Calculations on BaNi2Rh (R3m) with DFT-r2SCAN yield a DOS at the Fermi level of 0.88 per eV per atom.
Calculations on Ti5Nb2Mo2 (C2/m) with DFT-r2SCAN yield a DOS at the Fermi level of 1.25 per eV per atom.
Calculations on Ti3TaTe8 (R-3m) with r2SCAN+rVV10 yield a DOS at the Fermi level of 0.42 per eV per atom.
With DFT-r2SCAN, we obtain for ScMgRuPt (F-43m) a DOS at the Fermi level of 0.48 per eV per atom.
With DFT-r2SCAN, we obtain for Yb5Ni4Ge10 (P4/mbm) a DOS at the Fermi level of 0.74 per eV per atom.
Calculations on V3Fe4 (R-3) with DFT-r2SCAN yield a DOS at the Fermi level of 0.64 per eV per atom.
Calculations on Y3Au4 (R-3) with DFT-r2SCAN yield a DOS at the Fermi level of 0.45 per eV per atom.
With DFT-r2SCAN, we obtain for VW5Ir6 (Immm) a DOS at the Fermi level of 0.51 per eV per atom.
With DFT-r2SCAN, we obtain for Cs2Cu3AcF12 (R-3m) a DOS at the Fermi level of 0.037 per eV per atom.
With DFT-r2SCAN, we obtain for Sc4SiCSb (Cmcm) a DOS at the Fermi level of 0.69 per eV per atom.
Calculations on CaIr2GeSi (I4mm) with DFT-r2SCAN yield a DOS at the Fermi level of 0.25 per eV per atom.
With DFT-r2SCAN, we obtain for MgTa3B8 (P6/mmm) a DOS at the Fermi level of 0.24 per eV per atom.
With DFT-r2SCAN, we obtain for AuSc5Se4 (I4/m) a DOS at the Fermi level of 0.31 per eV per atom.
With DFT-r2SCAN, we obtain for CeNi2Sn2 (I4/mmm) a DOS at the Fermi level of 0.79 per eV per atom.
Calculations on Ta5NbRu6 (Immm) with DFT-r2SCAN yield a DOS at the Fermi level of 0.63 per eV per atom.
Calculations on rhombohedral Th2Fe7 (R-3m) with DFT-r2SCAN yield a DOS at the Fermi level of 0.76 per eV per atom.
Calculations on ZrAu3Zn2 (P-3m1) with DFT-r2SCAN yield a DOS at the Fermi level of 0.39 per eV per atom.
With DFT-r2SCAN, we obtain for Pt2GaCrO8 (Cmmm) a DOS at the Fermi level of 0.30 per eV per atom.
With DFT-r2SCAN, we obtain for Pb2CuPuS5 (Cmc21) a DOS at the Fermi level of 0.40 per eV per atom.
Calculations on Hf2TiAu (P4/mmm) with DFT-r2SCAN yield a DOS at the Fermi level of 0.87 per eV per atom.
With DFT-r2SCAN, we obtain for Y3Mg2In4 (C2/m) a DOS at the Fermi level of 0.50 per eV per atom.
Calculations on YMg2Al (P4/mmm) with DFT-r2SCAN yield a DOS at the Fermi level of 0.49 per eV per atom.
With DFT-r2SCAN, we obtain for TiFeCoZn (Pmmm) a DOS at the Fermi level of 0.29 per eV per atom.
Calculations on Sc4CoRh3 (Pmmm) with DFT-r2SCAN yield a DOS at the Fermi level of 0.29 per eV per atom.